Simulation summary

Crystal & Symmetry & Case & Functional & Result & expt. \\
\hline
monoclinic CrV$_{5}$F$_{24}$ & P2, no. 3 & - & r²SCAN+rVV10 & computed energy gap 0.5 eV & - \\
olivine-type CaYGaO$_{4}$ & Pnma, no. 62 & - & HSEsol & volume per atom 14 Å³ per atom & - \\
Nb7PdSe & P4/nmm & - & rev-vdW-DF2 & total magnetic moment per atom 0.0 Bohr magnetons per atom & - \\
orthorhombic PrRhGe$_{2}$ & Cmcm, no. 63 & (131)-oriented surface & DFT-r2SCAN & work function φ 4.0 eV & - \\
rhombohedral Nb$_{2}$CoAl$_{3}$ & R-3m, no. 166 & - & DFT-r2SCAN & total magnetic moment per atom 0.0 Bohr magnetons per atom & - \\
rhombohedral CoPdPt & R3m, no. 160 & - & DFT-r2SCAN & total magnetic moment per atom 0.9 Bohr magnetons per atom & - \\
cubic KBa$_{7}$Sc$_{4}$Nb$_{4}$O$_{24}$ & P-43m, no. 215 & (210)-oriented surface & DFT-r2SCAN & surface formation energy 1.3 J/m^2 & - \\
tetragonal aluminum arsenide & P4$_{2}$/mnm, no. 136 & - & DFT-r2SCAN & shear modulus 30 GPa; elastic modulus 78 GPa & AlAs (F-43m): shear modulus = 42.4 GPa, Young's modulus = 116 GPa \\
triclinic Mg$_{11}$BeSi$_{12}$As$_{24}$ & P1, no. 1 & (-221)-oriented surface & DFT-r2SCAN & surface formation energy 0.7 J/m^2 & - \\
orthorhombic Zn$_{2}$GaTaN$_{4}$ & Pmn2$_{1}$, no. 31 & - & DFT-r2SCAN & volume per atom 12 Å³ per atom & - \\
otavite (cadmium carbonate) & - & - & DFT-r2SCAN & ρ$_{calc}$ 4.98 g/cm³; decomposition energy (negative if stable) -186 meV per atom; cohesion energy 4.95 eV atom⁻¹ & density = 5.03 g/cm³ (otavite, calculated from X-ray cell) \\
Co3Ir & P2/c & - & DFT-r2SCAN & bulk modulus 249 GPa & - \\
tetragonal HfWC$_{2}$ & I4$_{1}$/amd, no. 141 & (100)-oriented surface & DFT-r2SCAN & surface formation energy 1.4 J/m^2 & - \\
orthorhombic phosphorus trichloride & Pnma, no. 62 & - & r²SCAN+rVV10 & ρ$_{calc}$ 2.10 g/cm³; decomposition energy (negative if stable) -96 meV per atom; cohesion energy 2.73 eV atom⁻¹ & - \\
rhombohedral NaHf$_{4}$N$_{5}$ & R-3m, no. 166 & - & r²SCAN+rVV10 & enthalpy of formation -1.8 eV atom⁻¹ & - \\
YMgZr3N5 & C2/m & (100) surface, slab: large & DFT-r2SCAN & E$_{ads}$(H) from r2SCAN -0.29 eV & - \\